Calculated properties

* SiO2/Si(111) interface, Si atom (bonded to 4 Si at 2.36 Å; 8.0 Å into the Si from the interface) in a stack: HSE06 ΔSCF (remark: atoms' shifts narrowly missed their lab check; one small model of the interface; the frozen core made Si's shifts 12% too large in test molecules) Si 2p CLS vs. mean BE inside the Si 0.00 eV